trigonal Ba1 O9 Sn3 Sr2 (P-3m1, #164); PBE+D3(BJ) (remark: doubtful: the cell and its end members may not have kept one structure); mixing energy relative to BaSnO3 and SrSnO3 in the Pm-3m structure 1.854 meV per atom
BaSr3Sn4O12 (Im-3m); PBEsol (remark: doubtful: the cell and its end members may not have kept one structure); mixing energy relative to BaSnO3 and SrSnO3 in the Pm-3m structure 0.870 meV per atom